Computed values

Task: estimate the DFT-r2SCAN result for antiperovskite Rb3AuO (Pm-3m).
Answer: G 10.4 GPa and Young's modulus 26.2 GPa

Q: What does DFT-r2SCAN give for LiN3Si2(0001) (No. 169) (remark: may be polar)?
A: The surface energy σ is 2.78 J/m².

Task: estimate the DFT-r2SCAN result for TiNbMn4SnSb (P4/mmm).
Answer: highest magnetic moment on any atom 3.47 Bohr magnetons, magnetization 0.95 T and absolute DOS spin polarization at E_F 30 %

Q: What does r2SCAN+rVV10 give for As4Cu3W (No. 8)?
A: The atomic volume is 16.3 Å^3/atom.